{"formula": "a-InGaZnO4 cooled at a rate of 3 × 10¹² K/s", "case": "O atom (bonded to 1 In and 2 Ga; 3.04 Å from the defect) at an O vacancy (charge 0; the missing O was bonded to 3 In; nearest metals In at 1.7 Å, In at 2.1 Å, In at 2.4 Å, Ga at 2.9 Å and Ga at 3.5 Å)", "xc": "LAK on r2SCAN geometries", "remark": "such values missed their lab check; a learned potential made the glass", "C_Q(¹⁷O) [MHz]": 2.28}